r²SCAN gives the Rb<sub>2</sub>CoF<sub>4</sub>(001) surface in I4/mmm (13.7 Å thick film) an average distance from each atom to its closest neighbor of 2.260 Å, a vertical distance between the film's topmost and bottommost nuclei of 10.82 Å and a separation of the closest pair of atoms of 1.993 Å.
HSE12s gives the (11-20) surface of BaSrNCl in R3m (15.7 Å film) an ionization energy of 2.87 eV.
GW (G₀W₀@r2SCAN) predicts that B replacing Al in chalcopyrite AgAlTe<sub>2</sub> (substitution level 1/8) has a theoretical largest gap near E<sub>F</sub> of 1.949 eV and a theoretical gap between the highest occupied and lowest unoccupied levels of 1.949 eV. In experiments on undoped AgAlTe2 (chalcopyrite, I-42d), the band gap is 2.27 eV (direct).
r2SCAN+rVV10 predicts that iridium(III) iodide in C2/m has a mean separation ⟨d⟩ between iodine and its 2 closest neighbors of 2.671 Å.
optB88-vdW gives In replacing Sn (site 2 of 4) in Sn<sub>4</sub>SiGe<sub>5</sub> in Cm (substitution level 1/12) (remark: doubtful: it includes the strain energy of another functional's geometry) a ΔE<sub>sub</sub> of 0.18 eV.
GGA-PBEsol gives CaAl<sub>3</sub>Ge in P1 an a of 4.240 Å, a lattice parameter b of 4.259 Å and a unit cell dimension c of 6.327 Å.
v2-sregTM predicts that a neutral Zr vacancy in Zr<sub>2</sub>AgAl<sub>2</sub> in P4/mbm (calculated in a cell of 40 atoms) has a density of states within about 0.4 eV of the Fermi energy of 0.559 states/eV per atom.
r2SCAN+D3(BJ) gives a neutral Se vacancy (next to 3 W) in TaW<sub>3</sub>S<sub>4</sub>Se<sub>4</sub> in Pmm2 (calculated in a cell of 24 atoms) a mean outward NN displacement Δr around the defect of -0.057 Å and a displacement d<sub>max</sub> of the most displaced host atom of 0.066 Å.
HISS predicts that Y<sub>3</sub>In<sub>3</sub>ZrTe<sub>8</sub> in R-3m has a theoretical gap between the highest occupied and lowest unoccupied levels of 0.083 eV.
r²SCAN gives a neutral In vacancy (site 2 of 4) in In<sub>2</sub>AlN<sub>3</sub> in P3m1 (calculated in a cell of 36 atoms) a theoretical largest gap near E<sub>F</sub> of 0.223 eV and a theoretical gap between the highest occupied and lowest unoccupied levels of 0.223 eV.
GGA-PBEsol gives the CdZnS<sub>2</sub>(100) surface in P-4m2 (9.8 Å thick film) an ionization energy of 5.92 eV.
HSE06+D3(BJ) gives S substituting for Te (site 3 of 5) in Sb4SeTe5 in Cm (1 in 15) (remark: doubtful: it includes the strain energy of another functional's geometry) a ΔE<sub>sub</sub> of -0.21 eV.
r²SCAN gives Zr5Pb3 in P63/mcm a density of states within about 0.4 eV of the Fermi energy of 0.655 states/eV per atom.
r²SCAN predicts that the Ca<sub>4</sub>Se<sub>3</sub>(10-11) surface in R-3m (7.1 Å thick film) has an average distance from each atom to its closest neighbor of 2.770 Å, a vertical distance between the film's topmost and bottommost nuclei of 6.617 Å and a separation of the closest pair of atoms of 2.701 Å.
r²SCAN predicts that neutral antisite Si on the Ni sublattice in Hf<sub>2</sub>TiNi<sub>4</sub>Si<sub>4</sub> in Immm (33-atom simulation cell, with respect to the elemental phases) has a formation energy E<sub>f</sub> of 1.83 eV.
r2SCAN+D3(BJ) gives neutral antisite Mg on the Al sublattice (site 1 of 2) in MgHf<sub>12</sub>Al<sub>3</sub> in P4/mmm (calculated in a cell of 32 atoms) a density of states within about 0.4 eV of the Fermi energy of 0.736 states/eV per atom.
N12 gives neutral antisite In on the La sublattice (next to 3 Ge and 4 In) in La<sub>2</sub>InGe in Amm2 (28-atom simulation cell, with respect to the elemental phases) (remark: doubtful: it includes the strain energy of another functional's geometry) a formation energy E<sub>f</sub> of 1.41 eV.
vdW-DF3-opt2 gives ZrNiGe in P4/nmm a density of states within about 0.2 eV of the Fermi energy of 0.525 states/eV per atom.
HSE06 gives neutral antisite Cu on the Y sublattice in YAgCuIn in F-43m (32-atom simulation cell, with respect to the elemental phases) (remark: doubtful: it includes the strain energy of another functional's geometry) a formation energy E<sub>f</sub> of 2.27 eV.
r2SCAN+rVV10 gives Ag replacing Zn in ZnMn<sub>3</sub>O<sub>7</sub> in R-3 (substitution level 1/4) (remark: not the ground state; doubtful: it includes the strain energy of another functional's geometry) a ΔE<sub>sub</sub> of 4.07 eV.
HSE06 gives the Sr<sub>3</sub>MgIn(001) surface in Cmcm (5.8 Å thick film) a work function Φ of 2.68 eV.
SOGGA gives MnNi<sub>3</sub>Ga in C2/c (remark: doubtful: it includes the strain energy of another functional's geometry) a heat of formation of -0.26 eV atom⁻¹.
r²SCAN predicts that the Ti<sub>4</sub>NiZn(110) surface in P4/mmm (8.4 Å thick film) (remark: doubtful) has a degree of spin polarisation around E<sub>F</sub> of -1.83 %.
r²SCAN gives a neutral P vacancy (next to 1 Al and 3 In) in In5Al3P3As5 in Pm (32-atom cell, from the pure elements) a formation energy E<sub>f</sub> of 2.76 eV.